Calculated properties

Compound	Symmetry	Theory	Bulk elastic modulus [GPa]
TcPt3	Pm-3m	DFT-r2SCAN	255
AgCu2Hf3	Fd-3m	DFT-r2SCAN	124
Ti18Al5Sn7N9	Cm	DFT-PBEsol	144
Hf4In3C2	P-6m2	DFT-r2SCAN	123